Compound  Symmetry  Case  Theory  Remark  Result
cobalt  P63/mmc, #194  (0001) cleavage with Ti replacing Co atoms at the fracture plane, titanium sheet concentration 4.78/nm², equivalent to 1 in every 4 primitive planar cells, neutral supercell, split at an interlayer distance of 1.98 Å  r2SCAN on rescaled PBEsol geometries  not checked against measurements  relaxed W_sep (total for the two surfaces) 4.29 J/m^2
TiN(111) with a full monolayer of O at the next-layer N lattice sites and 1/3 ML H bonded to O  -  reaction [C5H13O2Si]* + Ru(tmm)(CO)3 → [C5H13O2Si]Ru(tmm)(CO)2* + CO (Ru(tmm)(CO)3 = tricarbonyl(trimethylenemethane)ruthenium) at a full inhibitor layer of trimethoxy(propyl)silane (bound by Si(nPr)(OMe)3 + H* → SiC5H13O2* + CH4O; 1.8 per nm²), 1.62 nm² surface unit cell  r2SCAN+rVV10  -  reacting Ru-O distance at the transition state 2.91 Å; reacting Ru-C distance at the transition state 2.92 Å
elementary step *PO → *O + *P on the Al-terminated (110) surface of Al3Ti  -  -  rev-vdW-DF2  not checked against measurements  reaction energy for separately adsorbed reactants and products -1.64 eV
gallium arsenide  -  silicon interstitial (Si_i), defects of charge +2, ignoring scattering from mobile carriers  HSE06 (partly with r2SCAN force constants) + T-matrix and Boltzmann transport  the same calculation in r2SCAN missed its lab check on dopants that give free carriers; the defect's scattering is probably a little low; from a small supercell, whose images affect the defect strongly  concentration of defects at which the phonon thermal conductivity at 300 K falls by 10% 1.2e+19 cm⁻³; concentration of defects at which the phonon thermal conductivity at 300 K falls by 50% 2.6e+20 cm⁻³
a-InGaZnO4 (cooling rate 270 K/ps)  -  In atom (neighbours O at 2.06, 2.15, 2.19, 2.20, 2.21 and 2.37 Å; nearest metal Ga at 3.09 Å; 3.48 Å from the defect) at interstitial H (charge 0; as H on metal; nearest metals Zn at 1.7 Å, Ga at 2.4 Å, Zn at 2.5 Å, Ga at 2.8 Å and In at 3.0 Å)  r2SCAN meta-GGA  a learned potential made the glass; the structure isn't a minimum in HSE06; this method's Ga and In couplings were 30 to 70% too small in two measured radicals; the isotropic part lacks core polarization; this form is never the stable one in HSE06  isotropic ¹¹⁵In HFCC -40.2 MHz; smallest-magnitude principal value of the ¹¹⁵In hyperfine tensor -39.1 MHz; principal value of A(¹¹⁵In) with the second-largest magnitude -40.7 MHz; largest-magnitude eigenvalue of the In-115 hyperfine matrix -40.8 MHz
ordered Hf0.5Zr0.5O2  P21, #4  boron interstitial (B_i), chemically ordered alloy  r2SCAN with HSE06 band edges  a lower state may be missing; the host's gap may be too narrow  (+1/+3) charge transition level above the VBM 4.06 eV; (+1/+3) charge transition level below the CBM 1.65 eV; (-1/+1) charge transition level above the VBM 4.10 eV; (-1/+1) charge transition level below the CBM 1.61 eV
gaseous HfClBr3⁻  -  doublet, anion of: tribromochlorohafnium  ωB97X-D3(BJ)  -  R_Hf–Cl 2.402 Å; center–ligand internuclear distance R(Hf–Br) 2.559 Å; smallest Br–Hf–Br bond angle 97 deg; maximum Br-Hf-Br angle 138 deg; min ∠Br-Hf-Cl 98 deg; ∠(Br–Hf–Cl)_max 138 deg
diamond-cubic Ge  Fd-3m  interstitial Au, in the lowest form on its migration path  r2SCAN meta-GGA  this method missed its lab check  relaxation volume in charge state +1 with the Fermi level at the valence band maximum 23.8 Å^3; ΔV_rel (q = +1, E_F = E_C) 31.3 Å^3
(Zn, Ta)-codoped w-AlN with Zn on 16.7% and Ta on 8.33% of cation sites  -  fully relaxed Al36Zn8Ta4N48 supercell, one special quasi-random structure  DFT-LDA  the same calculation in HSE06 missed its lab check  calculated E_gap (counting any defect levels) 1.50 eV
gas-phase reaction SnCl4(NMe3) → SnCl4 + NMe3  -  -  a collision-limit estimate on PBE0-D3(BJ)  not checked against measurements  log10(k∞,max/s⁻¹) at 200 °C 10.6; log10(k∞,max/s⁻¹) at 300 °C 12.0; log10(k∞,max/s⁻¹) at 400 °C 12.9
bixbyite In2O3  Ia-3  Tc on In's site, in its lowest form at each charge  r2SCAN meta-GGA  not checked against measurements  relaxation volume in charge state +3 with the Fermi level at the valence band maximum 1.3 Å^3; ΔV_rel (q = +3, E_F = E_C) 17.5 Å^3
Si(100)-(2×1), with one Cl on each dimer atom  -  surface Cl atom (bonded to Hf of the adsorbate; 0.9 Å below the adsorbate-free surface's top heavy atom) beside reacted Hf(OMe)4 (turned into C4H12Cl2HfO4 (with Cl2 from the slab, on Si)), coverage 0.85 per nm²  r2SCAN ΔSCF on r2SCAN+rVV10 geometries  its lab check passed, but had no case like this; other products may be lower  Cl 2p3/2 BE (vs. E_vac of the adsorbate-free surface, one-point calibration to experiment) 203.48 eV
amorphous oxide with a metal composition of In:Ga:Zn = 3:1:1  -  In atom (bonded to 5 O; 2.69 Å from the defect) at interstitial H (charge -1; as a hydroxyl; nearest metals Ga at 2.5 Å, In at 2.7 Å, In at 3.0 Å, In at 3.0 Å and In at 3.3 Å)  r2SCAN meta-GGA  such values missed their lab check, which had only other elements; a learned potential made the glass; it may ionize in a larger cell; metals trap two of the electrons, and in HSE06 such forms are almost never as stable as charge +1; includes a lasting rearrangement of the glass  ¹¹⁵In nuclear quadrupole coupling constant (C_Q) -242 MHz; quadrupolar asymmetry parameter η_Q 0.28
free pair of neutral ruthenium and barium atoms  -  spin treatment: unrestricted, state: lowest found  scalar-relativistic ωB97M-V  unlike r2SCAN's  N↑ − N↓ at 0.7 Å separation 2
hydroxylated monoclinic ZrO2(-111), with 4.5 bridging OH per nm²  -  reaction [C4H10O3P]H* + MoO2Cl2 → [C4H10O3P]MoOCl2(OH)* at a full inhibitor layer of butylphosphonic acid (bound by BuPO3H2 + OH* → PC4H10O3* + H2O; 4.5 per nm²), less one molecule per cell,, 1.33 nm² cell  optB88-vdW//r2SCAN+rVV10  not checked against measurements; a chelated product may be lower; the reference layer relaxed to a lower form  adsorbed-product state energy with respect to the isolated reactants -0.30 eV
reaction 1/2 [IrCl3]2(g) + 3/2 SiH(CH3)3(g) → Ir(s) + 3/2 SiCl(CH3)3(g) + 3/2 HCl(g)  -  -  RPBE//rev-vdW-DF2  this method missed its lab check, putting depositions too far uphill  electronic energy of reaction -3.17 eV; reaction free energy at 200 °C with each gas at 1 bar -3.75 eV; reaction free energy at 300 °C with each gas at 1 bar -3.87 eV; reaction free energy at 400 °C with each gas at 1 bar -3.99 eV